Simulation summary

1. baddeleyite-type HfO2, In_Hf–Cu_i complex, in its lowest form at each charge: HSE06 (remark: not checked against measurements) relaxation volume (charge 0) 8.5 Å³, slope of the formation energy with tensile biaxial strain in the (001) plane (charge 0) -138 meV/%, slope of the formation energy with tensile strain under uniaxial stress along [100] (charge 0) -60 meV/%
2. aluminum nitride AlN, O_N–Sc_Al complex, in its lowest form at each charge: DD-r2SCAN (remark: not checked against measurements) relaxation volume (charge 0) 7.5 Å³, slope of the formation energy with tensile biaxial strain in the (001) plane (charge 0) -178 meV/%, slope of the formation energy with tensile strain under uniaxial stress along [100] (charge 0, minimum over orientations) -71 meV/%, slope of the formation energy with tensile strain under uniaxial stress along [100] (charge 0, maximum over orientations) -55 meV/%